SiGe [Pmma], biaxially strained by -2% in the (100) plane
functional: PET-OMAD-S (machine-learned potential)
strain energy per atom: 8.743 meV per atom
average in-plane normal stress (+ tensile, − compressive): -3.269 GPa

Ti6VSiC4 [P-6m2], +3% biaxial strain in (10-10), no Poisson relaxation
functional: SevenNet-l3i5 (machine-learned potential)
strain energy per atom: 25.71 meV per atom
average in-plane normal stress (+ tensile, − compressive): 10.48 GPa

Li4TaBiNb2O12 [R3], under uniaxial strain of -3% in the [0001] direction
functional: rev-vdW-DF2
remark: doubtful: it includes the strain energy of another functional's geometry
strain energy per atom: 9.100 meV per atom

SrCu2O2 [I41/amd], biaxially strained by -2% in the (110) plane
functional: PET-OMat-S (machine-learned potential)
strain energy per atom: 5.182 meV per atom
average in-plane normal stress (+ tensile, − compressive): -2.773 GPa